Computed values

Compound; Symmetry; Functional; Largest spin moment on one atom [μB]
monoclinic Hf₂VS₄Te₂; C2/m; HSE06+D3(BJ); 1.767